a (0 1 0)-oriented V2TiO5 surface (Cmcm, #63) (9.6 Å film) was studied in PET-OMat-S (machine-learned potential), where its surface energy equals 0.96 J/m2.
a (10-10)-oriented Ca3PtGa3Sn2 surface (P-62m, #189) (18.7 Å film) was studied in r²SCAN+SOC (remark: doubtful: it includes the strain energy of another functional's geometry), where its surface energy equals 0.81 J/m2.
a (1 1 0)-oriented Mg3IrAu2 surface (P4/mmm, #123) (11.0 Å film) was studied in HSE03 (remark: doubtful: it includes the strain energy of another functional's geometry), where its surface energy equals 1.25 J/m2.
Within r2SCAN meta-GGA, a (0 1 0)-oriented ordered Ge0.75Si0.25C surface (Cm, #8) (16.3 Å film) (remark: doubtful: it includes the strain energy of another functional's geometry) is found to have a surface energy of 0.93 J/m2.
a (11-20)-oriented Ag3Cu4 surface (R-3m, #166) (6.8 Å film) was studied in r²SCAN+SOC (remark: doubtful: it includes the strain energy of another functional's geometry), where its surface energy equals 1.20 J/m2.
Within PET-OMat-S (machine-learned potential), a (1 1 0)-oriented baddeleyite-type TaNO surface (7.0 Å film) is found to have a surface energy of 1.57 J/m2.
The (100) surface of La2AgSn2 (P4/mbm) (7.6 Å film) was studied in rMS-RPBEl (remark: doubtful: it includes the strain energy of another functional's geometry), where its surface energy equals 0.85 J/m2.
a (0001)-oriented MnPt3Sb8 surface (R-3, #148) (7.4 Å film) was studied in MACE-MPA-0 (machine-learned potential) (remark: not the ground state), where its surface energy equals 0.77 J/m2.
a (3 1 1)-oriented RhIn2 surface (Fm-3m, #225) (11.4 Å film) was studied in r2SCAN meta-GGA, where its surface energy equals 1.25 J/m2.
a (0 1 0)-oriented Rb2AgNbS4 surface (Fddd, #70) (6.8 Å film) was studied in r2SCAN meta-GGA, where its surface energy equals 0.20 J/m2.
Within HSE06 hybrid DFT, a (1 0 0)-oriented LaRhGa surface (P4/nmm, #129) (4.3 Å film) (remark: doubtful: it includes the strain energy of another functional's geometry) is found to have a surface energy of 1.06 J/m2.
a (1 0 1)-oriented alpha-cristobalite silicon dioxide surface (P41212, #92) (8.2 Å film) was studied in non-SCC DFTB (tight binding), where its surface energy equals 1.12 J/m2. In experiments on SiO2 (phase not stated), the mean surface energy is 0.307 J/m² (silica).